When the reaction Ru(tmm)(CO)3 → C7H5O3Ru* + H* (by C-H scission; Ru(tmm)(CO)3 = tricarbonyl(trimethylenemethane)ruthenium) at a full inhibitor layer of pyridine (bound by pyridine → C5H4N* + ½ H2; 4.7 per nm²), less one molecule per cell, on pristine W(110) (1.48 nm² cell, gas at 10 Pa) is calculated with transition-state theory on r2SCAN+rVV10 (remark: not checked against measurements; the inhibitors move aside, over an unknown barrier; the top may be a constrained point on the way into the layer; with estimated vibrations), the Arrhenius parameter Ea for the rate constant from the adsorbed state at 250 °C is 0.45 eV, the log10 of the first-order rate constant for reaction of the adsorbed species, in s⁻¹, at 250 °C is 6.0, the decadic logarithm of the reverse reaction rate constant, k in s⁻¹, at 250 °C is 4.2 and the log10 of the reactive sticking probability at 250 °C is -4.5.
When H2 adsorbed on amorphous HfO2 slab (OH density 6.7 nm⁻²) after WCl5 → WCl4(ads) + Cl(ads) (1.19 nm² cell) is calculated with r2SCAN+rVV10 (remark: one patch of a glass that a learned potential made), the nearest-neighbor distance from the molecule's H to surface W is 2.89 Å and the total Bader charge of the adsorbed molecule is 0.01 e.
When the reaction [C4H9S]* + MoCp2H2 → H* + [C4H9S]MoH(C5H5)2 (MoCp2H2 = bis(cyclopentadienyl)dihydridomolybdenum) at a full inhibitor layer of butanethiol (bound by BuSH → C4H9S* + ½ H2; 5.9 per nm²) on bare Mo(110) (1.54 nm² cell, gas at 10 Pa) is calculated with transition-state theory on rev-vdW-DF2//r2SCAN+rVV10 (remark: not checked against measurements; a higher saddle may lie on the way; from a constrained structure, not a true saddle; the top may be a constrained point on the way into the layer; with estimated vibrations), the base-10 logarithm of the per-site net rate in s⁻¹ at 150 °C, assuming no competing reactions is -56.8, the base-10 logarithm of the per-site net rate in s⁻¹ at 250 °C, assuming no competing reactions is -46.2 and the base-10 logarithm of the per-site net rate in s⁻¹ at 350 °C, assuming no competing reactions is -38.9.
When the reaction Hf(OtBu)4 → Hf(OtBu)3* + OtBu* (with one of the surface's OH pulled off it and onto the Hf in the product's settled form; Hf(OtBu)4 = tetrakis(tert-butoxo)hafnium) on OH-terminated amorphous InGaZnO4 (6.9 OH nm⁻²) (2.33 nm² cell) is calculated with HSE06-D3(BJ)//r2SCAN+rVV10 (remark: not checked against measurements; one patch of a glass that a learned potential made; the slab has a lower form), the energy of the adsorbed products relative to the separated reactants, with surface annealing is -1.82 eV.
We ran optB88-vdW//r2SCAN+rVV10 on the reaction [C6H5N]H* + Ru(EtCp)2 → [C6H5N]Ru(EtCp)* + EtCpH (Ru(EtCp)2 = bis(ethylcyclopentadienyl)ruthenium) at a full inhibitor layer of aniline (bound by aniline → C6H6N* + H*; 1.4 per nm²), less one molecule per cell, on dried amorphous SiO2 with 1.4 × 10¹⁴ free OH/cm² and strained, exposed surface Si (1.45 nm² cell) (remark: not checked against measurements; crowded by its periodic images; one patch of a glass that a learned potential made; the slab has a lower form) and found that its activation barrier from the adsorbed state is 2.92 eV.
We ran transition-state theory on HSE06-D3(BJ)//r2SCAN+rVV10 on tricarbonyl(trimethylenemethane)ruthenium adsorbed on a full inhibitor layer of aniline (bound by aniline + OH* → C6H6N* + H2O; 3.6 per nm²), less one molecule per cell, on wz-CoO(0001) with 5.7 bridging OH nm⁻², as a model of the native oxide on cobalt (1.40 nm² cell, gas at 10 Pa) (remark: not checked against measurements; with estimated vibrations) and found that its log10 of the fractional coverage of physisorbed or chemisorbed intact molecules in equilibrium with the gas at 250 °C, not counting reactions is -7.3.
We ran transition-state theory on rev-vdW-DF2//r2SCAN+rVV10 on the reaction [C6H6N]* + WCl5 → Cl* + [C6H6N]WCl4 at a full inhibitor layer of aniline (bound by aniline → C6H6N* + ½ H2; 4.5 per nm²) on bare TiN(100) (1.78 nm² cell, gas at 10 Pa) (remark: not checked against measurements; from a constrained structure, not a true saddle; the top may be a constrained point on the way into the layer; with estimated vibrations) and found that its log10 of the reactive sticking probability at 400 °C is -17.1.
We ran transition-state theory on optB88-vdW//r2SCAN+rVV10 on H2O adsorbed on a full inhibitor layer of butyl(dimethylamino)dimethylsilane (bound by SiMe2(nBu)(NMe2) → SiC8H20N* + ½ H2; 1.9 per nm²) on pristine Ru(0001) (1.57 nm² cell) (remark: r2SCAN+rVV10 missed its lab check on layers' densities and losses) and found that its lg(k_des/s⁻¹), molecular desorption, T = 150 °C is 12.9.
When the reaction [C8H17O3P]H* + Ru(EtCp)2 → [C8H17O3P]Ru(EtCp)* + EtCpH (Ru(EtCp)2 = bis(ethylcyclopentadienyl)ruthenium) at a full inhibitor layer of octylphosphonic acid (bound by OctPO3H2 + NH2* → PC8H18O3* + NH3; 4.3 per nm²) on a-Si3N4 with an areal density of 4.3 per nm² for NH2 and 4.3 per nm² for NH (1.16 nm² cell, gas at 10 Pa) is calculated with transition-state theory on optB88-vdW//r2SCAN+rVV10 (remark: not checked against measurements; from a constrained structure, not a true saddle; its edge-sharing tetrahedra may be unusually reactive; one patch of a glass that a learned potential made; the slab has a lower form; with estimated vibrations), the Arrhenius parameter Ea for the rate constant from the adsorbed state at 250 °C is 7.67 eV, the log10 of the first-order rate constant for reaction of the adsorbed species, in s⁻¹, at 250 °C is -61.0 and the log10 of the reactive sticking probability at 250 °C is -72.4.
We ran r2SCAN+rVV10 on the reaction C5H4N* + H2O → pyridine + OH* at a full inhibitor layer of pyridine (bound by pyridine → C5H4N* + ½ H2; 4.2 per nm²) on bare Pt(111) (1.67 nm² cell) (remark: this method missed its lab check on layers' densities and losses) and found that its activation barrier from the adsorbed state is 1.64 eV, its transition-state energy relative to the separated reactants is 1.32 eV, its ΔE_rxn (separated reactants → adsorbed products) is 0.88 eV, its reaction energy including product desorption, relative to the separated reactants is 1.62 eV and its byproduct desorption energy, E_des is 0.74 eV.
When Mo(CO)6 adsorbed on (NH2 + H)/Si(100)-(2×1) (1 NH2 and 1 H per dimer, all NH2 on the same side of the row) (1.18 nm² cell) is calculated with r2SCAN+rVV10 (remark: not checked against measurements), the molecular ΔE_ads (negative for binding) is -0.49 eV.
We ran transition-state theory on r2SCAN+rVV10 on the reaction MoO2(acac)2 → MoO(acac)2* + O* (MoO2(acac)2 = bis(acetylacetonato)dioxomolybdenum) on pristine Cu(111) (1.48 nm² cell, gas at 10 Pa) (remark: this method missed its lab check on sticking probabilities; the path was followed in a higher electronic state; the product can fall back, so it assumes a further step that takes 1 s; with estimated vibrations) and found that its base-10 logarithm of the per-site net rate in s⁻¹ at 150 °C, assuming no competing reactions is -11.9, its base-10 logarithm of the per-site net rate in s⁻¹ at 250 °C, assuming no competing reactions is -9.9, its base-10 logarithm of the per-site net rate in s⁻¹ at 350 °C, assuming no competing reactions is -8.6 and its base-10 logarithm of the per-site net rate in s⁻¹ at 450 °C, assuming no competing reactions is -8.0.
We ran rev-vdW-DF2//r2SCAN+rVV10 on the reaction Ru(dmpd)* + H2 → RuH(dmpd)* + H* (with that H on an atom that held the fragment) on hydroxylated monoclinic ZrO2(-111), with 4.5 bridging OH per nm², carrying the product of O-H* + Ru(dmpd)2 → O-Ru(dmpd)* + Hdmpd (1.33 nm² cell) (remark: not checked against measurements; includes a rearrangement of the surface; the precursor's own reaction is doubtful) and found that its activation barrier from the adsorbed state is 0.82 eV.
When H2 adsorbed on amorphous WO3 with 4.1 OH per nm² (a model of tungsten's native oxide), carrying the product of MoO2(acac)2 → MoO2(acac)* + acac* (1.46 nm² cell, gas at 10 Pa) is calculated with transition-state theory on rev-vdW-DF2//r2SCAN+rVV10 (remark: not checked against measurements; one patch of a glass that a learned potential made; the precursor's own reaction is doubtful), the log10 of the fractional coverage of physisorbed or chemisorbed intact molecules in equilibrium with the gas at 250 °C, not counting reactions is -7.6.
We ran transition-state theory on rev-vdW-DF2//r2SCAN+rVV10 (no better than guessing on published processes) on the initial uptake of tetraisopropoxohafnium with no inhibitor on uncovered Cu(111) compared with a NH2/NH3 (3:1)-terminated AlN(0001) surface, one group per top Al atom (precursor at 10 Pa) (remark: this method missed its lab check on sticking probabilities; first steps on ideal surfaces, not a film's selectivity; the limits are for a further step that takes 1 s or no time; this approach missed its lab check on selectivity; uptake on AlN may be too low; uptake on Cu(111) may be too high) and found that its lower limit of log10 r_uptake(Cu(111)) − log10 r_uptake(AlN) at 150 °C is 7.5, its lower limit of log10 r_uptake(Cu(111)) − log10 r_uptake(AlN) at 250 °C is 6.5 and its lower limit of log10 r_uptake(Cu(111)) − log10 r_uptake(AlN) at 350 °C is 5.8.
When the reaction MoF6 → MoF5* + F* (opening one of the surface's Si-Ge bonds) on Si0.5Ge0.5(100)-(2×1), with one H on each dimer atom (1.22 nm² cell) is calculated with rev-vdW-DF2//r2SCAN+rVV10 (remark: r2SCAN+rVV10 missed its lab check on barriers; a spin crossing wasn't calculated; an electron probably moves on adsorption; from a constrained structure, not a true saddle; its electronic state is in doubt; one random arrangement of the alloy; the path was followed in a higher electronic state), the activation barrier from the adsorbed state is 1.00 eV.